Simulation summary

GGA-PBEsol run on ordered Sn1.75Si0.25C (space group P3m1) finished: ΔHf = 0.63 eV/atom
r²SCAN run on CaPb2Te3 (space group C2/c) finished: ΔHf = -0.97 eV/atom
r²SCAN run on Ba4CuAgSb2O8 (space group I4/mmm) finished: ΔHf = -1.77 eV/atom
r²SCAN run on FeZn2Al3Ga3 (space group P-62m) finished: ΔHf = 0.04 eV/atom
HSE run on Pb2ZnSSe2 (space group I4mm) (remark: doubtful: it includes the strain energy of another functional's geometry) finished: ΔHf = -0.52 eV/atom
RPA@r2SCAN run on HfNb3CN2 (space group Imm2) finished: ΔHf = -1.04 eV/atom
r²SCAN run on Ti2MnCdC (space group P4/mmm) (remark: doubtful: a missing or small moment may come from starting with too little spin, or none) finished: ΔHf = -0.27 eV/atom
HSE run on Fe2Ni9Ge (space group P4/mmm) finished: ΔHf = -0.26 eV/atom
HSE06+D3(BJ) run on Mo2NbVSe8 (space group Pmm2) finished: ΔHf = -0.80 eV/atom
OFR2 run on LaMgGa (space group P63/mmc) (remark: doubtful: it includes the strain energy of another functional's geometry) finished: ΔHf = -0.45 eV/atom
r²SCAN run on Nb6Au7 (space group R-3m) finished: ΔHf = 0.10 eV/atom
MACE-MPA-0 (machine-learned potential) run on Hg3STe2 (space group P1) finished: ΔHf = -0.12 eV/atom